[PBE+D3(BJ)] trigonal TiAsCl (P3m1, #156), neutral Li_{i} center, (0001)-oriented, in-plane biaxial strain of +1%, supercell size 27 atoms: maximum atomic displacement in the host lattice = 0.097 Å
[DFT-PBE] Ir, neutral C_{i} center, 27-site supercell: maximum atomic displacement in the host lattice = 0.111 Å
[rev-vdW-DF2] rhombohedral FeBr3 (R-3, #148), neutral Br_{i} center, 32-site supercell: maximum atomic displacement in the host lattice = 1.267 Å
[DFT-PBEsol] Ag, neutral Ag_{i} center, 27-site supercell: maximum atomic displacement in the host lattice = 0.396 Å
[DFT-PBEsol] cubic Al4As3P (P-43m, #215), neutral As_{i} center, 64-site supercell: maximum atomic displacement in the host lattice = 0.826 Å
[DFT-PBEsol] alpha-cristobalite SiO2, neutral O_{i} center, 24-site supercell: maximum atomic displacement in the host lattice = 0.637 Å
[DFT-PBE] C54-TiSi2, neutral N_{i} center, (001)-oriented, in-plane biaxial strain of +2.4%, supercell size 36 atoms: maximum atomic displacement in the host lattice = 0.318 Å
[DFT-PBEsol] rhombohedral Zr3CN (R32, #155), neutral O_{i} center, 30-site supercell: maximum atomic displacement in the host lattice = 2.420 Å
[DFT-PBEsol] trigonal Mg3Se2Te (P-3m1, #164), neutral Cu_{i} center, 54-site supercell: maximum atomic displacement in the host lattice = 0.200 Å
[DFT-PBE] orthorhombic PtPdSi2 (Pmc21, #26), neutral B_{i} center, 32-site supercell: maximum atomic displacement in the host lattice = 1.000 Å
[rVV10] orthorhombic SnO (Pmn21, #31), neutral H_{i} center, (010)-oriented, in-plane biaxial strain of +2.4%, supercell size 32 atoms: maximum atomic displacement in the host lattice = 1.079 Å
[DFT-PBEsol] Co3In2S2 (R-3m), neutral H interstitial, 28-atom cell: maximum atomic displacement in the host lattice = 0.205 Å
[DFT-PBEsol] rhombohedral In3GaS6 (R3, #146), neutral Xe_{i} center, 30-site supercell (remark: doubtful: the cells may differ in a second way, such as a distortion that only some of them made, so their differences needn't come from the stated change): maximum atomic displacement in the host lattice = 2.553 Å
[DFT-PBEsol] hexagonal Na6HgSb (P-6m2, #187), neutral O_{i} center, 24-site supercell: maximum atomic displacement in the host lattice = 0.273 Å
[DFT-PBEsol] rhombohedral In4GaSb5 (R3m, #160), neutral Ga_{i} center, 30-site supercell: maximum atomic displacement in the host lattice = 2.676 Å
[DFT-PBEsol] orthorhombic HfSn2SiO8 (Cmm2, #35), neutral V_{O} center (site 4 of 4), 24-site supercell: maximum atomic displacement in the host lattice = 0.583 Å